Simulation summary

compound, space group, system, method, V/N [Å3/atom]
Cu3In5Sn3Sb, Amm2, +1.6% uniaxial strain along [010], PET-OMat-S (machine-learned potential), 24.8
Al1 C2 Ta1, P63mc, -, optB88-vdW, 13.1
cubic perovskite potassium trifluoronickelate, Pm-3m, +2.4% [110] uniaxial strain, PBE, 13.5
N2 O1 Ti2 Zr1, I4mm, -, MACE-MPA-0 (machine-learned potential), 10.8
ScIn2AlO6, R3, -, PBEsol, 11.2
TaMnB4, R3m, -2% biaxial strain in the (0001) plane, PBEsol, 8.4
Bi2 Cu1 Mg1 Sr1, P3m1, -, MACE-MPA-0 (machine-learned potential), 30.1
Al2 Ba1, Fd-3m, -, optB88-vdW, 26.4